Simulation summary

BeCd2HgTe4 in I-42m / HSE06 / ΔHf: -0.46 eV per atom
HfZr2Ga2(100) surface in P4/mbm, slab thickness = 7.2 Å / HSE06 / workfunction: 3.86 eV
LiAgCl2 in P-4m2, Te substituting for Cl, 1 in 16 / r2SCAN / calculated maximum bandgap in the neighbourhood of the Fermi energy: 1.688 eV / calculated HOMO-LUMO gap: 0.799 eV
Ta3V3SiGe2 in P-62m / SevenNet-l3i5 (machine-learned potential) / Hill shear modulus: 59.41 GPa / VRH-averaged elastic modulus E: 159.9 GPa / stiffness matrix element C11: 241.7 GPa / stiffness matrix element C12: 133.5 GPa / stiffness matrix element C13: 148.7 GPa / stiffness matrix element C33: 211.7 GPa
Sc6Ga2N in Fm-3m, (111) surface, 10.0 Å film / r2SCAN / specific surface energy: 1.37 J/m^2
ZrTiSi in P4/nmm, (100) surface, 7.5 Å film / PBEsol / N(E) within ~0.2 eV of EF: 1.196 states/eV per atom
InGaWO6 in P-421m, (100) surface, 7.0 Å film / r2SCAN (remark: doubtful: the cells may differ in a second way, such as a distortion that only some of them made, so their differences needn't come from the stated change) / CBM depth below vacuum: 5.14 eV
MnNi2Ga3(110) surface in P4/mmm, slab thickness = 7.7 Å / PBEsol / workfunction: 4.75 eV
In3AlN2P2 in Amm2, neutral vacant Al site, 32-site supercell / r2SCAN / largest displacement magnitude among host-lattice atoms: 0.710 Å
Ca2Rh in I4/mcm, neutral Rh vacancy, 24-atom cell, Ca-rich / PBEsol / defect formation energy: 0.11 eV
Al8N7P in Cm / r2SCAN / a: 21.34 Å / b: 3.197 Å / length of lattice vector c: 5.551 Å
Fr2NiF6 in Fm-3m / DSH / calculated maximum bandgap in the neighbourhood of the Fermi energy: 7.581 eV / calculated HOMO-LUMO gap: 7.581 eV
HfFeGe(100) surface in I4/mmm, slab thickness = 3.7 Å / mBEEF / calculated band gap: 0.00 eV
MnFe2CoPt2(110) surface in P4mm, slab thickness = 5.6 Å / PBEsol / workfunction: 4.97 eV
Ba2Ga3Al in Fmmm, La at the Ba position (next to 4 Al and 8 Ga), 1 out of 8 / OFR2 (remark: doubtful: it includes the strain energy of another functional's geometry) / ΔE_sub: -0.33 eV
CaNi2Cu4 in I4/mmm, Au at the Ni position, 1 out of 8 / r2SCAN / ΔE_sub: -0.58 eV